{"formula": "tetragonal Mn3Fe3Co2Pd2", "sg": "P4mm", "xc": "PET-OMat-S (machine-learned potential)", "heat of formation [eV/atom]": 0.0}
{"formula": "triclinic C4H12I4N2", "sg": "P-1", "case": "under 1.5 GPa", "xc": "r2SCAN meta-GGA", "remark": "without LO-TO splitting", "highest phonon wavenumber at q = 0 (without LO–TO splitting) [1/cm]": 3247}
{"formula": "Pb3ZnS2Se2", "sg": "P3m1", "xc": "GGA-PBEsol", "calculated lowest direct band-gap energy E_dir [eV]": 1.423}
{"formula": "rhombohedral La6MoO12", "sg": "R-3", "xc": "BLYP", "remark": "doubtful: it includes the strain energy of another functional's geometry", "heat of formation [eV/atom]": -3.4}